BiSbSe3 (C2/m) / rVV10 / formation energy from the elements -0.3 eV/atom
AlBN2 (P3m1) / PBE+D3 / formation energy from the elements -1.1 eV/atom
ordered Cd$_{0.4}$Zn$_{0.6}$S$_{0.8}$Se$_{0.2}$ (R3m, rhombohedral) / revPBE+D3(BJ) (remark: doubtful: it includes the strain energy of another functional's geometry) / formation energy from the elements -0.7 eV/atom
Hf4Ni3P8 (P-4m2) / DFT-PBE / formation energy from the elements -0.9 eV/atom